Cs$_2$Se$_4$ZnZr (space group Fddd), (012) facet
functional: DFT (r2SCAN)
E$_{surf}$: 0.2 J/m^2

rock-salt ClK
functional: hybrid DFT (HSE06)
calculated E$_g$^dir: 6.60 eV
measured: band gap = 8.5 eV (NaCl structure, approximate value)

Mg$_3$NiO$_4$ (space group Pm-3m)
functional: hybrid DFT (HSE06)
enthalpy of formation: -2.5 eV per atom

CuMg$_3$Sc$_4$ (space group P4/mmm)
functional: DFT (LDA)
crystallographic density D$_x$: 3.22 g/cc
decomposition energy ΔE$_d$ (compound minus competing phases): 22 meV/atom
D(E$_F$): 1.14 per eV per atom

BeMgTe$_2$ (space group I-42d)
functional: HSE06+D3
enthalpy of formation: -0.7 eV per atom

Sr15BiGe16O48 (space group I4mm)
functional: DFT (r2SCAN)
net magnetic moment μ: 0.0 μB per atom

Ba2(CN2)I2 (space group C2/m)
functional: G0W0 with the Bethe-Salpeter equation (from r²SCAN)
remark: estimated for the indirect exciton, with the direct one at 4.77 eV
calculated G0W0+BSE optical gap: 4.60 eV

La$_3$Pt$_2$ (space group R-3)
functional: DFT (r2SCAN)
bulk modulus: 64 GPa

RhRu$_3$ (space group P6$_3$/mmc), (0001) facet
functional: RPBE
E$_{ads}$ of CO (RPBE): -1.676 eV

Hg6Si2O7 (space group C2/m)
functional: DD-RSH-CAM with spin-orbit coupling
calculated band gap E$_g$: 2.8 eV

RhSi31B16P16 (space group C2)
functional: hybrid DFT (HSE06)
calculated band gap E$_g$: 0.4 eV

L12 LuAl3 (space group Pm-3m)
functional: DFT (r2SCAN)
bulk modulus: 88 GPa